Simulation summary

Within r2SCAN's bands fitted to HSE06's (without spin-orbit coupling), CdI2-type SiS₂ (P3̄m1, No. 164) (temperature: 300, bands: hse06, carriers: holes, doping: 19) is found to have an electronic gap of the bands employed (HSE06 hybrid functional) of 2.22 eV.
Within r2SCAN's bands fitted to HSE06's (without spin-orbit coupling), OsSbTe (P21/c) (temperature: 300, bands: hse06, carriers: electrons, doping: 19) is found to have an electronic gap of the bands employed (HSE06 hybrid functional) of 1.43 eV.
cubic InP (F4̄3m, No. 216) (temperature: 600, bands: hse06, carriers: holes, doping: 19) was studied in r2SCAN's bands fitted to HSE06's (without spin-orbit coupling), where its electronic gap of the bands employed (HSE06 hybrid functional) equals 1.37 eV.
tetragonal BeZnO₂ (I4̄2d, No. 122) (temperature: 300, bands: hse06, carriers: electrons, doping: 19) was studied in r2SCAN's bands fitted to HSE06's (without spin-orbit coupling), where its electronic gap of the bands employed (HSE06 hybrid functional) equals 4.60 eV.
Within r2SCAN's bands fitted to HSE06's (without spin-orbit coupling), rhombohedral Ag₃K₂RbAs₂ (R3̄m, No. 166) (temperature: 600, bands: hse06, carriers: holes, doping: 19) is found to have an electronic gap of the bands employed (HSE06 hybrid functional) of 1.62 eV.